DFT results

According to r2SCAN meta-GGA, Ga5N2P2As [R3m] (remark: doubtful: it includes the strain energy of another functional's geometry) has a formation energy of -0.3 eV atom⁻¹.
According to MACE-MPA-0 (machine-learned potential), Lu₃YO₆ [Cm] has a formation energy of -3.7 eV atom⁻¹.
At the r2SCAN+D3(BJ) level, a sheet of HfVS4 [C2/m] (1 layer) (remark: doubtful: it includes the strain energy of another functional's geometry) shows a formation energy of -1.3 eV atom⁻¹.
According to PBE+D3(BJ), AlInO₃ [C2/m] (remark: doubtful: it includes the strain energy of another functional's geometry) has a formation energy of -2.3 eV atom⁻¹.
At the MACE-MPA-0 (machine-learned potential) level, Sn₂ZrSrBa₂O₉ [P3m1] shows a formation energy of -2.7 eV atom⁻¹.
At the DFT (PBEsol) level, rutile SnO₂ shows a formation energy of -1.8 eV atom⁻¹. As measured, it has a formation enthalpy of -580 kJ/mol (rutile).
According to DFT (PBE), Ta2WRu [P4/mmm] (remark: doubtful: it includes the strain energy of another functional's geometry) has a formation energy of -0.3 eV atom⁻¹.
At the SevenNet-l3i5 (machine-learned potential) level, Nb₂YLaO₈ [P2] shows a formation energy of -3.1 eV atom⁻¹.